First-principles data

crystal & space group & case & method & remark & result \\
\hline
HfWN2 & P-6, No. 174 & - & PET-MAD-S 1.6 (machine-learned potential) & - & formation energy from the elements -1.07 eV per atom \\
LaZn2GaAl & Imm2 & - & PET-MAD-S 1.6 (machine-learned potential) & without LO-TO splitting & highest optical phonon frequency at Γ 260 cm⁻¹ \\
protactinium(IV) chloride & I4_1/amd, No. 141 & - & PBEsol+SOC & doubtful & magnetic moment per atom 0.10 μB per atom \\
Hf3N(11-20) surface & P6_322, No. 182 & film 5.5 angstroms in thickness & GGA-PBEsol & - & electron work function 3.45 eV \\
Pb5SSe2Te2(010) surface & Immm, No. 71 & film 9.3 angstroms in thickness & r²SCAN & - & ionization energy 4.57 eV \\
Fe3B2 & P4/mbm & (101) surface, 5.0 Å film & GGA-PBEsol & - & DOS near EF (about ±0.2 eV) 0.744 states/eV per atom; spin polarization around the Fermi energy -31.59 %; highest spin moment of any atom 2.406 Bohr magnetons \\
Ca4Zn3Sn & R-3m & - & PET-MAD-S 1.6 (machine-learned potential) & - & arithmetic mean of the Voigt and Reuss shear moduli 23.14 GPa; modulus of elasticity (Hill average) 56.93 GPa; single-crystal elastic constant C11 74.76 GPa; single-crystal elastic constant C12 21.01 GPa; single-crystal elastic constant C13 14.52 GPa; single-crystal elastic constant C33 67.51 GPa \\
MnCoGe(10-10) surface & P-62m, No. 189 & film 21.0 angstroms in thickness & GGA-PBEsol & - & electron work function 4.42 eV \\
Nb3SnS6 & P6_322, No. 182 & - & GFN1-xTB (tight binding) & - & DOS near EF (about ±0.4 eV) 0.785 states/eV per atom \\
Sc2SbSe & P-6m2 & As substituting for Sb, 1 in 12 & r²SCAN & - & DOS near EF (about ±0.4 eV) 0.469 states/eV per atom \\
La2Cu4GeSbP2 & I2_12_12_1, No. 24 & - & r²SCAN & - & theoretical E_gap 0.00 eV \\
Mg5VO6 & C2/m, No. 12 & - & LDA+U+SOC & - & highest spin moment of any atom 2.637 Bohr magnetons; highest atom-resolved orbital moment mL in absolute value 0.029 Bohr magnetons \\
Ni7Au2 & P-31m & neutral Ni vacancy (next to 6 Au and 6 Ni), 27-atom cell, Au-rich & r²SCAN+rVV10 & doubtful: it includes the strain energy of another functional's geometry & E_form 0.83 eV \\
Nb4B2SnS & P-6m2, No. 187 & - & PET-MAD-S 1.6 (machine-learned potential) & - & compression modulus 154 GPa \\
magnesia & Fm-3m, No. 225 & Co_{Mg} defect, site fraction 1/27 & PBEsol+DMFT & - & maximum dynamically screened moment of a d shell in the paramagnetic state 2.872 Bohr magnetons; maximum equal-time d-shell moment 2.893 Bohr magnetons \\
YScN2 & P-3m1, No. 164 & neutral V_{N} defect (next to 3 Sc and 3 Y), 48-atom cell, μi = μi(pure element) & GGA-PBEsol & - & E_form 3.23 eV \\
atokite (Pd3Sn) & - & Mn_{Sn} defect, site fraction 1/8 & SOGGA & doubtful & net spin magnetisation per cell 5.077 Bohr magnetons \\
BaNbNiAs2 & I-4m2, No. 119 & - & r²SCAN & - & DOS near EF (about ±0.4 eV) 0.663 states/eV per atom \\
ordered Zr0.5Ti0.5B2 & P6/mmm, No. 191 & - & r²SCAN & - & lattice parameter along the a axis 3.095 Å; lattice parameter c 6.791 Å \\
La2Pd4As3P & P-4m2 & Ag substituting for Pd (site 1 of 3), 1 in 16 & HISS & - & DOS near EF (about ±0.4 eV) 0.255 states/eV per atom \\
monoclinic germanium oxide & - & - & HSE & - & min. internuclear distance 1.858 Å \\
orthorhombic AGS(010) surface & - & film 4.0 angstroms in thickness & r²SCAN+D3(BJ)-ATM & - & CBM depth below vacuum 3.51 eV \\
Ir5Cu2 & Immm, No. 71 & - & r²SCAN+D3(BJ) & - & DOS near EF (about ±0.4 eV) 0.893 states/eV per atom \\
Fe13Sn3 & Pm-3m, No. 221 & - & PET-OMat-S (machine-learned potential) & - & compression modulus 110 GPa \\
CaRhBi2(100) surface & P4/nmm, No. 129 & film 9.0 angstroms in thickness & HSE & - & DOS near EF (about ±0.2 eV) 0.219 states/eV per atom \\
Y8C3NSe4 & R-3m, No. 166 & Zr_{Y} defect (next to 2 C and 1 N), Zr doping level: 12.5% & r²SCAN & - & lattice parameter along the a axis 7.419 Å; lattice parameter c 19.52 Å; avg. dopant–NN distance (3 neighbors) 2.323 Å; relative variation of the volume per atom -2.406 % \\
Y5HfP6(010) surface & C2/m, No. 12 & film 17.6 angstroms in thickness & LDA & - & electron work function 3.58 eV \\
orthorhombic LaTiO3 & Pnma & H substituting for O (4-fold site), 1 in 24 & HSE & doubtful: this method may have relaxed the cell to another structure than the given one & substitution energy 5.12 eV \\
TaMn2B4 & Immm & (010) surface, 7.8 Å film & GGA-PBEsol & - & DOS near EF (about ±0.2 eV) 0.497 states/eV per atom; spin polarization around the Fermi energy -7.23 %; highest spin moment of any atom 2.377 Bohr magnetons \\
La2C2N4O & C2/c, No. 15 & Ca_{La} defect, site fraction 1/8 & N12 & - & substitution energy 3.27 eV \\
K2Li2SnTe4(110) surface & Fmm2, No. 42 & film 13.0 angstroms in thickness & GGA-PBEsol & - & average nearest-neighbor distance 2.917 Å; height difference between the highest and lowest nuclei in the film 11.96 Å; min. internuclear distance 2.690 Å \\
Bi3Te2S & P-3m1 & Pb substituting for Bi (next to 6 Te), 1 in 18 & vdW-DF3-opt2 & - & theoretical E_LUMO − E_HOMO 0.000 eV \\